Calculated properties

1. w-AlN, W interstitial migration, path: the lowest for long-range travel within one plane, charge +2: DFT-PBEsol (remark: the supercell may bias an open shell's anisotropy; not checked against measurements) dE_m/dε for in-plane biaxial strain, (001) plane (ε > 0 in tension) -63 meV/%, (∂E$_m$/∂ε)_min over orientations, uniaxial stress along [100], tension positive -74 meV/%, maximum strain derivative of the migration barrier over orientations, uniaxial stress along [100] (tensile strain positive) 65 meV/%